First-principles data

compound & symmetry & method & remark & ΔEf [eV per atom] \\
\hline
VNiGe & P-6m2 & SevenNet-l3i5 (machine-learned potential) & - & -0.27 \\
HfTa3Nb3C7 & R3m & r2SCAN meta-GGA & - & -0.79 \\
In2GaP3 & P-4m2 & DFT-LDA & doubtful: it includes the strain energy of another functional's geometry & -0.25 \\
MgPtRhSc & F-43m & RPA@r2SCAN & - & -0.97 \\
LiOTl & P6_3mc & DFT-LDA & doubtful: it includes the strain energy of another functional's geometry & -1.31 \\
RuSZr6 & P-1 & DFT (PBEsol) & - & -0.49 \\
FeSi2Ti2 & C2/m & HSE06 hybrid DFT & doubtful: it includes the strain energy of another functional's geometry & -0.52 \\
Au3Ba8Cu3Zn2 & P1 & r2SCAN meta-GGA & - & -0.33 \\
W2CoNiSi2 & R-3m & HSE06 hybrid DFT & - & 0.34 \\
CuRu3W & Cm & PET-OMat-S (machine-learned potential) & - & 0.15 \\
Ge3PtSr & I4mm & LAK & - & -0.57 \\
HfTe8VZr2 & P2/m & TM & doubtful: it includes the strain energy of another functional's geometry & -0.76 \\
Cd5Cu & P4/mmm & DFT (PBEsol) & - & 0.05 \\
BeMgSe2 & P3m1 & DFT-LDA & - & -0.92 \\
Re3Se2Te4 & P3m1 & SCAN & doubtful: it includes the strain energy of another functional's geometry & 0.16 \\
As2Ba2Ca & Ibam & WC & doubtful: it includes the strain energy of another functional's geometry & -1.23 \\
Nb3Ta2Te4 & Cm & DFT (PBEsol) & - & -0.32 \\
Co4Ga3Pb & R-3m & DFT (PBEsol) & - & -0.05 \\
S2Se4TaTe2W3 & P3m1 & vdW-DF2 & doubtful: it includes the strain energy of another functional's geometry & -0.35 \\
FSSc & Pmmn & r2SCAN+D3(BJ) & - & -3.06 \\
Al6Zr & Fm-3m & DFT-LDA & - & -0.21 \\
C5Mo2Si2Ti & P3m1 & MS1 & doubtful: it includes the strain energy of another functional's geometry & 0.29 \\
Ir3Ru3W2 & P-3m1 & r2SCAN meta-GGA & - & -0.27 \\
C6Ta3Ti2W & P-3m1 & r2SCAN meta-GGA & - & -0.72 \\